DFT results

Within B3LYP-D4/C-PCM with 12 explicit outer waters, aqueous [Fe(NH3)2(H2O)4]²⁺ (octahedral, quintet) is found to have a mean coordination bond length ⟨Fe–NH3⟩ of 2.172 angstrom, an average Fe–O_w bond distance of 2.212 angstrom, a count of donated hydrogen bonds to outer-sphere water of 8 and a number of H-bonds accepted from outer-shell waters of 3.